Simulation summary

r2SCAN meta-GGA predicts that Li₂AuSn₂ (I4₁/amd) has a R at λ = 450 nm of 43 %, a R at λ = 550 nm of 34 %, a R at λ = 633 nm of 35 % and a R at λ = 650 nm of 37 %.